DFT results

GaAlSe3 (space group Cm, monoclinic) was studied in MS2, where its theoretical smallest direct gap equals 1.353 eV.

Within GW (G₀W₀@PBEsol), 4H-SiC is found to have a theoretical smallest direct gap of 4.358 eV. As measured, SiC (3C, F-43m) has a smallest direct gap of 5.8 eV (X5v-X1c critical point transition, assigned with band calculation, reflectivity).

Within PBE0, ScAlGaN3 (space group Cm, monoclinic) is found to have a theoretical smallest direct gap of 4.882 eV.

ordered In0.6Ga0.4P (space group R3m, rhombohedral) ((0001) biaxial strain, ε = -3%) was studied in DFT-PBEsol, where its theoretical smallest direct gap equals 0.652 eV.

Cs2AgBiIBr5 (space group I4mm, tetragonal) was studied in HSE06@PBE, where its theoretical smallest direct gap equals 3.125 eV.

Within DFT-PBEsol, Pb7Se6Te (space group C2/m, monoclinic) is found to have a theoretical smallest direct gap of 0.244 eV.

Sc3BN4 (space group Pm, monoclinic) (under an applied pressure of 3 GPa) was studied in RPBE, where its theoretical smallest direct gap equals 1.013 eV.

Cd3HgZn2Te6 (space group P3m1, trigonal) was studied in HSE06@PBE, where its theoretical smallest direct gap equals 0.955 eV.